Calculated properties

Formula & System & Theory & Remark & Axial hyperfine parameter b of ⁹¹Zr (defined by A∥ = a + 2b) [MHz] \\
\hline
monoclinic ZrO$_2$ & Pb at the Zr position, charge +1, spin 1/2, about C1 symmetry, nucleus: Zr with 7 O at 2.06 to 2.28 Å, 2.13 Å from the atom with the most spin & PBEsol on HSE06 geometries & the isotropic part lacks core polarization & 0.27 \\